First-principles data

NaAgF6 (sodium silver fluoride) (R-3)
functional: DFT-LDA
bulk modulus: 38 GPa

AlRuPdIn intermetallic (F-43m)
functional: DFT (PBEsol)
bulk modulus: 179 GPa

Ca3Cd2Al intermetallic (P4/mmm)
functional: PET-MAD-S 1.6 (machine-learned potential)
bulk modulus: 35 GPa

Hf2Nb2C3N (Pmmm)
functional: DFT (PBEsol)
bulk modulus: 281 GPa

NbReSSe3 (P3m1)
functional: rVV10
bulk modulus: 50 GPa

Ta7Cr intermetallic (Cmmm)
functional: DFT (PBEsol)
bulk modulus: 211 GPa

Y2VPO8 (I-4m2)
functional: DFT-LDA
bulk modulus: 155 GPa

HfMn2S6 (hafnium manganese sulfide) (P-3m1)
functional: rVV10
bulk modulus: 39 GPa

Pd2PtSn intermetallic (P4/mmm)
functional: hybrid DFT (HSE06)
bulk modulus: 183 GPa

K2AuCoO4 (potassium gold cobalt oxide) (Pm)
functional: DFT (r2SCAN)
bulk modulus: 38 GPa

OsGaTl intermetallic (I4mm)
functional: DFT (PBEsol)
bulk modulus: 110 GPa

ZnIn2GeO6 (P-3m1)
functional: rVV10
bulk modulus: 85 GPa

Cu2InAlS2Se2 (P1)
functional: DFT (PBEsol)
bulk modulus: 75 GPa

CoNi3Ga4Ge4 (cobalt nickel gallium germanide) (I-42m)
functional: PET-OMat-S (machine-learned potential)
bulk modulus: 106 GPa

Ta4As5P3 (P1)
functional: DFT (r2SCAN)
bulk modulus: 154 GPa

H4FeO2Br2 (C2/m)
functional: LDA+U
bulk modulus: 36 GPa

RbKSe (rubidium potassium selenide) (Pnma)
functional: MACE-MPA-0 (machine-learned potential)
bulk modulus: 16 GPa

CdWN2 (cadmium tungsten nitride) (P63mc)
functional: PET-OMat-S (machine-learned potential)
bulk modulus: 175 GPa

GaSbSSe3 (P1)
functional: DFT (PBEsol)
bulk modulus: 16 GPa

Y2CuAl intermetallic (Fm-3m)
functional: DFT-LDA
bulk modulus: 76 GPa

ZrNiZnAl intermetallic (P-6m2)
functional: DFT (PBEsol)
bulk modulus: 138 GPa

Mg5OSe4 (I-4m2)
functional: DFT (PBEsol)
bulk modulus: 56 GPa

HgZrF6 (mercury zirconium fluoride) (R-3)
functional: DFT (PBEsol)
remark: doubtful: the cell is unstable against strain in DFT
bulk modulus: 5 GPa

BaSr2Mg intermetallic (P4mm)
functional: PET-OMAD-S (machine-learned potential)
bulk modulus: 12 GPa

Al5N3O3 (Pmm2)
functional: hybrid DFT (HSE06)
bulk modulus: 135 GPa

Cu5Ag intermetallic (P-6m2)
functional: PET-OMAD-S (machine-learned potential)
bulk modulus: 146 GPa

Sr3Mg2As4 (strontium magnesium arsenide) (C2/m)
functional: PET-OMat-S (machine-learned potential)
bulk modulus: 41 GPa

Au2PdCuIn2 intermetallic (C2)
functional: MACE-MPA-0 (machine-learned potential)
bulk modulus: 90 GPa

Ca2PdPtGa4Sn2 (Amm2)
functional: PET-OMat-S (machine-learned potential)
bulk modulus: 64 GPa

Y2IrSi (Amm2)
functional: PET-OMat-S (machine-learned potential)
bulk modulus: 93 GPa

AgHg2InTe4 (silver mercury indium telluride) (I-42m)
functional: DFT (PBEsol)
bulk modulus: 43 GPa

TiMo2Se6 (titanium molybdenum selenide) (P3m1)
functional: rVV10
bulk modulus: 47 GPa